DFT (r2SCAN) run on NaAu [Fm-3m] finished: E_form = -0.1 eV atom⁻¹
DFT (r2SCAN) run on Er3Fe2C3 [Pnma] finished: E_form = -0.3 eV atom⁻¹
r2SCAN+rVV10 run on (OF2)(PF5) [P1, no. 1] finished: E_form = -1.9 eV atom⁻¹
vdW-DF3-opt2 run on Pt4TeSe3 [P3m1, no. 156] finished: E_form = -0.3 eV atom⁻¹